ordered Y2AsTe0.5Se0.5 (No. 10) / r²SCAN+rVV10 / 4d-projected electron count per Y site in the occupied bands 2.1 / 4s-projected electron count per As site in the occupied bands 1.5 / arsenic 4s band centre (filled states only, Fermi level at zero) -11.46 eV / 4p-projected electron count per As site in the occupied bands 3.9 / arsenic 4p band centre (filled states only, Fermi level at zero) -3.36 eV / 5s-projected electron count per Te site in the occupied bands 1.6
CrFe6Ge (No. 200) / r2SCAN / d_NN(Fe–Fe) 2.29 Å / Cr–Fe nearest-neighbor distance 2.58 Å / Fe–Ge nearest-neighbor distance 2.59 Å
ScPtAl4 (No. 63) / r2SCAN / cell volume per atom 17 Å3/atom
ordered K2CdSn0.5Ge0.5 (No. 38) / r2SCAN / pressure derivative of the band gap -53.8 meV/GPa / calculated band-gap deformation potential dE_g/d ln V 0.86 eV / calculated volume deformation potential of the minimum direct band gap 0.25 eV / bulk modulus B 16.0 GPa
Bi14O20(SeO4) (P1) / r2SCAN / energy above the ground-state hull 0.0 meV/atom / E_coh 3.89 eV per atom / ρ_calc 8.52 g/cc / ΔE_f with SOC -1.098 eV per atom
ScHf2As3 (No. 12) / r2SCAN / enthalpy of formation -1.3 eV per atom
Pt2GaGe (No. 59) / r2SCAN / Bader volume averaged over Pt sites 20.6 Å3 / Bader volume averaged over Ga sites 12.9 Å3 / Bader volume averaged over Ge sites 13.8 Å3
BaLa3Ru (No. 47) / r2SCAN / Ba-5d N(E_F) per eV per Ba atom 1.33 / La-5d N(E_F) per eV per La atom 1.12 / La-4f N(E_F) per eV per La atom 0.080 / Ru-4d N(E_F) per eV per Ru atom 0.18
Sr2PdPt4In3 (P-4m2) / r2SCAN / modulus of elasticity in shear 24.0 GPa / modulus of elasticity 66.4 GPa / Poisson's ratio ν 0.38 / ρ_calc 10.7 g/cc / bulk modulus B 93.8 GPa / A_U 0.32
Li2Pd4HgGe (R-3m) / r2SCAN / cell volume per atom 15 Å3/atom
Ca3PtAl3Si2 (No. 189) / r2SCAN / modulus of elasticity in shear 58.1 GPa / modulus of elasticity 140 GPa / Poisson's ratio ν 0.21 / ρ_calc 4.19 g/cc / bulk modulus B 78.8 GPa / A_U 0.26
NiPt3Ge4 (No. 6) / r2SCAN / imaginary dielectric function ε_2 (interband only) at 0.5 eV 63 / imaginary dielectric function ε_2 (interband only) at 0.75 eV 34 / imaginary dielectric function ε_2 (interband only) at 1 eV 21 / imaginary dielectric function ε_2 (interband only) at 1.25 eV 20 / imaginary dielectric function ε_2 (interband only) at 1.5 eV 22 / imaginary dielectric function ε_2 (interband only) at 2 eV 22
CaYSe2 (No. 123) / r2SCAN (remark: metallic, and in good metals electrons carry most of the heat) / electronic heat conductivity λ_e at 300 K by the Wiedemann–Franz–Lorenz law 31 W/m·K / K/G 1.58 / speed of longitudinal sound waves 5.10 km/s / sound velocity v_T (shear mode) 2.99 km/s / mean acoustic wave velocity 3.32 km/s / Debye temperature (Θ_D) 339 K / minimum phonon thermal conductivity 0.73 W/m·K
Y3RuB7 (Cmcm) / r2SCAN / 4d-projected electron count per Y site in the occupied bands 2.0 / yttrium 4d band centre (filled states only, Fermi level at zero) -3.34 eV / 4d-projected electron count per Ru site in the occupied bands 7.0 / ruthenium 4d band centre (filled states only, Fermi level at zero) -3.56 eV / 2p-projected electron count per B site in the occupied bands 2.4 / boron 2p band centre (filled states only, Fermi level at zero) -4.07 eV
BaInGa (No. 129) / r2SCAN / average QTAIM charge of Ba 1.13 e / average QTAIM charge of In -0.26 e / average QTAIM charge of Ga -0.87 e
BaV2O2F8 (P-1) / r2SCAN / electronic band gap at the r2SCAN level without SOC 3.63 eV
TaSe2S (No. 63) / r²SCAN+rVV10 / elastic stiffness constant C11 176 GPa / elastic stiffness constant C12 9.7 GPa / elastic stiffness constant C13 34.5 GPa / elastic stiffness constant C22 47.0 GPa / elastic stiffness constant C23 25.4 GPa / elastic stiffness constant C33 126 GPa
ZrNbSi (No. 62) / r2SCAN / L* value 77 / CIELAB a* 0.00 / b* value 4 / C* 4
Ca2IrCu2 (No. 15) / r2SCAN / magnitude of the Cu quadrupole coupling constant 32.2 MHz / highest pure quadrupole resonance frequency of copper 16.3 MHz
TiMnCoSn (F-43m) / r2SCAN / normalized volume derivative of the magnetic moment, (V/M)(dM/dV) 1.09 / bulk modulus B 122 GPa
Sr2CuTiS5 (Cmc21) / r2SCAN / EFG tensor eigenvalue V_zz for Cu -3.28 ×10²¹ V/m² / EFG asymmetry parameter η at the Cu site 0.88 / magnitude of the Cu quadrupole coupling constant 17.4 MHz / highest pure quadrupole resonance frequency of copper 9.77 MHz / EFG tensor eigenvalue V_zz for Ti -3.88 ×10²¹ V/m² / EFG asymmetry parameter η at the Ti site 0.28
UFe5Sn (No. 62) / r2SCAN / 5s-projected electron count per Sn site in the occupied bands 1.3 / tin 5s band centre (filled states only, Fermi level at zero) -8.17 eV / 5p-projected electron count per Sn site in the occupied bands 3.0 / tin 5p band centre (filled states only, Fermi level at zero) -3.40 eV
Y6Pd5Au (No. 71) / r2SCAN / imaginary dielectric function ε_2 (interband only) at 3 eV 5.2 / imaginary dielectric function ε_2 (interband only) at 5 eV 12
In5Ge (Cmmm) / r2SCAN / imaginary dielectric function ε_2 (interband only) at 3 eV 6.4 / imaginary dielectric function ε_2 (interband only) at 5 eV 1.4
CaSO3 (P21/m) / r2SCAN / elastic stiffness constant C46 8.8 GPa
Cs2TcF6 (No. 164) / r2SCAN / Tc–F nearest-neighbor distance 1.95 Å / Cs–F nearest-neighbor distance 3.14 Å
Sc2NiCu6 (No. 12) / r2SCAN / worst-axis ρ_0λ 18.6 ×10⁻¹⁶ Ω m²
Sn4BiSbTe2 (No. 10) / r²SCAN+rVV10 / g(E_F) 0.58 per eV per atom
HfAu (No. 129) / r2SCAN / real part ε_1 of the complex permittivity for 633 nm light 8.4 / optical dielectric constant (imaginary part, 633 nm) 18
BaY4Al5 (No. 123) / r2SCAN / Bader volume averaged over Ba sites 28.8 Å3 / Bader volume averaged over Y sites 17.9 Å3 / Bader volume averaged over Al sites 30.7 Å3
CoNi8Cu2 (C2/m) / r2SCAN / average QTAIM charge of Co 0.23 e / average QTAIM charge of Ni -0.03 e / average QTAIM charge of Cu 0.02 e
NaFe2O3 (No. 11) / r²SCAN+U / m_e* (DOS) 4.1 m₀ / N_c at 300 K 2.1e+20 per cm³ / E(next same-spin CB) − E(lowest CB) 0.00 eV / opposite-spin CB edge relative to the overall CB minimum 1.76 eV / hole eff. mass 7.0 m₀ / DOS effective mass m*_DOS (holes) 5.3 m₀